## 4H-SiC, Cr-on-Si substitution (Cr_Si), 4H polytype, charge +1, spin 1/2, on the hexagonal site of Si, about C1 symmetry, nucleus: C with 1 Cr at 1.89 Å and 3 Si at 1.90 to 1.92 Å, 1.89 Å from the atom with the most spin, mean of 3 alike
r²SCAN on HSE06 geometries results
local spin population from Voronoi analysis: -0.040 electrons